Calculated properties

crystal; method; largest sphere that passes [Å]
ATS-GaPO4 with incorporated Ge and an H⁺ counterion; r2SCAN-D4 geometry with tabulated atomic radii; 5.9